Simulation summary

We ran r²SCAN+rVV10 on monoclinic Bi₂OF₄ in C2/c and found that its modulus of elasticity in shear is 32 GPa and its Young's modulus is 83 GPa. We ran DFT-r2SCAN on CoCO3 in R-3c and found that its modulus of elasticity in shear is 61 GPa and its Young's modulus is 158 GPa. When CoPO4 in Cc is calculated with r²SCAN+U, the modulus of elasticity in shear is 12 GPa and the Young's modulus is 29 GPa. When orthorhombic NbO(AsO₄) in Pnma is calculated with DFT-r2SCAN, the modulus of elasticity in shear is 41 GPa and the Young's modulus is 110 GPa. We ran DFT-r2SCAN on orthorhombic Tb(CN₂)F in Cmcm and found that its modulus of elasticity in shear is 54 GPa and its Young's modulus is 136 GPa. When hexagonal AuSb in P6₃/mmc is calculated with DFT-r2SCAN, the modulus of elasticity in shear is 18 GPa and the Young's modulus is 51 GPa. When BeCdSn2As4 in I-42m is calculated with r²SCAN+rVV10, the modulus of elasticity in shear is 35 GPa and the Young's modulus is 89 GPa. When tetragonal LiTi₄N₄ in I4/m is calculated with DFT-r2SCAN, the modulus of elasticity in shear is 134 GPa and the Young's modulus is 325 GPa. We ran DFT-r2SCAN on cubic Tc₁₂Fe₁₇ in I4̄3m and found that its modulus of elasticity in shear is 69 GPa and its Young's modulus is 186 GPa. When monoclinic RbAuS₃ in C2/c is calculated with r²SCAN+rVV10, the modulus of elasticity in shear is 6 GPa and the Young's modulus is 17 GPa. We ran r²SCAN+rVV10 on monoclinic ZrSeS₂ in P2₁/m and found that its modulus of elasticity in shear is 24 GPa and its Young's modulus is 60 GPa. We ran r²SCAN+rVV10 on SrHF3 in Pnma and found that its modulus of elasticity in shear is 30 GPa and its Young's modulus is 78 GPa. We ran DFT-r2SCAN on trigonal Y₃MgIn₂ in P3̄m1 and found that its modulus of elasticity in shear is 34 GPa and its Young's modulus is 85 GPa. We ran DFT-r2SCAN on SrLu2O4 in Cmcm and found that its modulus of elasticity in shear is 74 GPa and its Young's modulus is 188 GPa. We ran r²SCAN+U+rVV10 on cubic CaCu₃Fe₂Sb₂O₁₂ in Pn3̄ and found that its modulus of elasticity in shear is 104 GPa and its Young's modulus is 268 GPa. When orthorhombic Zr₂Be₂Tl in Cmmm is calculated with DFT-r2SCAN, the modulus of elasticity in shear is 69 GPa and the Young's modulus is 169 GPa.